At the HSE06 level, Se on Si's site next to interstitial H in diamond cubic Si (Fd-3m) (charge 0, spin 1/2, about C3v symmetry, nucleus: H with 1 Si at 1.53 Å, part of the defect, 5.96 Å from the atom with the most spin) (remark: the cell is far too small for this state) shows a principal ¹H hyperfine value (smallest in size) of 8.87 MHz, a principal ¹H hyperfine value (middle in size) of 8.87 MHz and a principal ¹H hyperfine value (largest in size) of 9.12 MHz. According to HSE06, a Ca–H defect pair ($\mathrm{Ca_{Hf}}$–$\mathrm{H_{i}}$) in monoclinic HfO$_{2}$ (P2$_{1}$/c) (charge 0, spin 1/2, about C1 symmetry, nucleus: H with 1 O at 0.99 Å, 1 Ca at 2.18 Å and 1 Hf at 2.43 Å, part of the defect, 2.99 Å from the atom with the most spin) (remark: this charge is never the stable one) has a principal ¹H hyperfine value (smallest in size) of -1.80 MHz, a principal ¹H hyperfine value (middle in size) of -3.36 MHz and a principal ¹H hyperfine value (largest in size) of 3.89 MHz.